dielectric-dependent PBE0 predicts that an amorphous La0.9Hf0.1O1.55/GaN stack (remark: a learned potential made the glass) has a theoretical insulator gap of 5.16 eV.

r²SCAN+rVV10 gives Pnma Cr3C(010) on Fm-3m Cu(111) a work of separation of 4.50 J/m², a shortest distance across of 2.41 Å and a contact potential of -0.246 eV.

r²SCAN+rVV10 predicts that R-3m RbNdS2(10-14) on Fd-3m C(111), fit 3 has a shortest distance across of 1.86 Å.

r²SCAN+rVV10 with HSE06 band edges predicts that a film of Cmc2_1 Ge2ON2(100) on R-3 CaPdF6(01-12) has a valence offset (film less substrate) of 2.10 eV and a conduction offset (film less substrate) of 2.12 eV.

r²SCAN+rVV10 with HSE06 band edges predicts that a film of F-43m BP(111)B on P6_3/mmc MoS2(0001) has a valence offset (film less substrate) of 0.594 eV and a conduction offset (film less substrate) of 1.10 eV.

r²SCAN+rVV10 gives Pnma TaVO5(100) on a Cmc2_1 Si2N2O(100) substrate a shortest distance across of 1.61 Å.

r²SCAN+rVV10 with HSE06 band edges gives Fm-3m Ag(111) on R-3c Ba3W2O9(11-23) (remark: this method failed a lab check: a barrier's change between two metals on one substrate) an electron barrier of 1.36 eV and a hole barrier of 3.56 eV.

r²SCAN+rVV10 gives Pm-3m MgAg(100) on a Pca2_1 ZrO2(100) substrate a shortest distance across of 1.99 Å and an interface dipole of -0.327 eV.